With DFT-PBE, we obtain for TiNiSi4 [R-3m] a N(E) within ~0.4 eV of EF of 0.346 states/eV per atom.
With optB88-vdW, we obtain for K [Im-3m] a N(E) within ~0.4 eV of EF of 0.676 states/eV per atom, an intraband plasma frequency ωp (isotropic average) of 4.635 eV and a direction-averaged ρλ of 19.93 10⁻¹⁶ Ω m². Measurements on K (Im-3m) find a plasma energy of 3.94 eV (from optical plasma edge, core polarisation neglected).
With DFT-r2SCAN, we obtain for tetragonal ordered BiGa0.5Al0.5Sb2 [I-42m] a N(E) within ~0.4 eV of EF of 0.314 states/eV per atom.
Calculations on orthorhombic CuCoBC [Amm2] with DFT-PBEsol yield a N(E) within ~0.4 eV of EF of 0.550 states/eV per atom.
With DFT-PBE, we obtain for W substituting for Mo (site 1 of 2) in MoN [P63/mmc] (1 in 16) a N(E) within ~0.4 eV of EF of 0.441 states/eV per atom.
Calculations on a neutral Si-on-W antisite (Si_W) in orthorhombic WTaSi4 [Cmmm] (simulation box of 36 atoms) with DFT-PBEsol yield a N(E) within ~0.4 eV of EF of 0.246 states/eV per atom.
With DFT-PBE, we obtain for a N atom occupying a C lattice site (N_C) (next to 3 Hf and 3 Ta) in trigonal Ta2HfC3 [P-3m1] (1-in-12 replacement) a N(E) within ~0.4 eV of EF of 0.282 states/eV per atom.
Calculations on BaAlGe [P-6m2] (under +2.25% of biaxial strain in the (0001) plane (on the ordered crystal's own axes)) with WC yield a N(E) within ~0.4 eV of EF of 0.548 states/eV per atom.
With DFT-r2SCAN, we obtain for a neutral As vacancy (site 1 of 2) in In4NPAs2 [R3m] (32-atom cell) a N(E) within ~0.4 eV of EF of 0.123 states/eV per atom.
Calculations on a neutral Pt vacancy (V_Pt) in rhombohedral PtRh [R-3m] (simulation box of 32 atoms) with DFT-PBEsol yield a N(E) within ~0.4 eV of EF of 1.521 states/eV per atom.
With DFT-PBEsol, we obtain for a N atom occupying an O lattice site (N_O) (5-fold site) in orthorhombic RuSrO3 [Cmcm] (with 16.7% nitrogen) a N(E) within ~0.4 eV of EF of 0.581 states/eV per atom.
With DFT-PBE, we obtain for a neutral N interstitial in Na2MnCoAs2 [P-4m2] (24-atom cell) (remark: doubtful) a N(E) within ~0.4 eV of EF of 0.503 states/eV per atom, a degree of spin polarisation around EF of 16.33 %, a total spin magnetic moment of the cell of 5.942 μ_B and a highest spin magnetic moment among all atomic sites of 2.789 μ_B.
Calculations on rhombohedral ordered Hf0.5Zr0.5C [R-3m] with DFT (LDA) yield a N(E) within ~0.4 eV of EF of 0.158 states/eV per atom.
Calculations on a neutral C vacancy (V_C) (next to 5 Ta and 1 Zr) in monoclinic Ta4ZrC5 [C2/m] (simulation box of 30 atoms) with DFT-PBEsol yield a N(E) within ~0.4 eV of EF of 0.308 states/eV per atom.
With DFT-PBEsol, we obtain for a neutral Ti vacancy (site 2 of 2) in HfTi4N5 [C2/m] (30-atom cell) a N(E) within ~0.4 eV of EF of 0.330 states/eV per atom.
Calculations on W3Mo5 [Pmmm] with DFT-PBE yield a N(E) within ~0.4 eV of EF of 0.584 states/eV per atom.
With DFT-PBEsol, we obtain for a neutral Mg vacancy in MgScB4 [Pmmm] (24-atom cell) a N(E) within ~0.4 eV of EF of 0.211 states/eV per atom.
With DFT-PBEsol, we obtain for a neutral La vacancy in LaMnSi [P4/nmm] (24-atom cell) a N(E) within ~0.4 eV of EF of 0.909 states/eV per atom, a degree of spin polarisation around EF of -36.70 %, a total spin magnetic moment of the cell of 15.15 μ_B and a highest spin magnetic moment among all atomic sites of 1.940 μ_B.
Calculations on Ca3Cu2O4Cl2 [I4/mmm] with DFT (LDA) yield a N(E) within ~0.4 eV of EF of 0.151 states/eV per atom.
Calculations on a neutral Ti vacancy (8-fold site) in Ti3NiSi4 [Pm] (32-atom cell) with DFT (LDA) (remark: doubtful: the average over energy may be far from the value at the Fermi level itself, and can even change the other way) yield a N(E) within ~0.4 eV of EF of 0.571 states/eV per atom.
With DFT-PBE, we obtain for a W atom occupying a Ti lattice site (W_Ti) (site 2 of 2) in monoclinic ordered Hf0.5Ti0.5N [P2/m] (1-in-6 replacement) a N(E) within ~0.4 eV of EF of 0.417 states/eV per atom.
With DFT-r2SCAN, we obtain for a neutral C vacancy in Sn3C2Ge [I-4m2] (30-atom cell) a N(E) within ~0.4 eV of EF of 0.233 states/eV per atom.
With DFT-PBEsol, we obtain for C substituting for N (next to 3 Mo and 3 W) in WMo3N4 [P-3m1] (1 in 16) a N(E) within ~0.4 eV of EF of 0.377 states/eV per atom.
With DFT-PBE, we obtain for cubic CoAl3 [Pm-3m] a N(E) within ~0.4 eV of EF of 0.378 states/eV per atom.
Calculations on a Ga atom occupying a Li lattice site (Ga_Li) (site 2 of 2) in hexagonal Au3Ag3Li2 [P-6m2] (with 16.7% gallium) with DFT-PBEsol (remark: doubtful: the k-mesh, or the interpolation on it, may be too coarse) yield a N(E) within ~0.4 eV of EF of 0.307 states/eV per atom.
With DFT-r2SCAN, we obtain for a Sn atom occupying a Mg lattice site (Sn_Mg) in trigonal GaLaMg [P31m] (1-in-9 replacement) a N(E) within ~0.4 eV of EF of 0.506 states/eV per atom.
Calculations on monoclinic ZnPdIr2B2 [Cc] with rSCAN yield a N(E) within ~0.4 eV of EF of 0.261 states/eV per atom.
With DFT-r2SCAN, we obtain for monoclinic PtPd2Li2SN8 [C2/m] a N(E) within ~0.4 eV of EF of 0.529 states/eV per atom and a mixing energy relative to Li2Pd3SN8 and Li2Pt3SN8 in the R-3m structure of -8.862 meV atom⁻¹.
With DFT-PBE, we obtain for covellite CuS [P63/mmc] a N(E) within ~0.4 eV of EF of 0.330 states/eV per atom.
Calculations on ScSn3 [P63/mmc] with WC yield a N(E) within ~0.4 eV of EF of 0.604 states/eV per atom.
Calculations on Si6C5Sn [Pmm2] with SCAN yield a N(E) within ~0.4 eV of EF of 0.100 states/eV per atom.
Calculations on B2 FeTi with DFT-PBEsol yield a N(E) within ~0.4 eV of EF of 0.402 states/eV per atom.